Simulation summary

r2SCAN meta-GGA gives Zr3FeBa2F20 in P1 an atomic volume of 16.2 Å³ per atom.
r2SCAN meta-GGA gives a neutral Y vacancy in Y4Ni4Ga in C2/m a net moment change per monovacancy (ΔM_vac) of 0.00 μ_B.
r2SCAN meta-GGA gives Er3NiCu2Al3 in P-62m an atomic volume of 18.1 Å³ per atom.
r2SCAN+rVV10 predicts that CaLa4N4 in I4/m (remark: the magnetic order is undecided) has a site magnetic moment (max.) of 0.05 μ_B, a μ0M of 0.07 T and a spin polarization ratio at the Fermi energy (absolute value) of 2 %.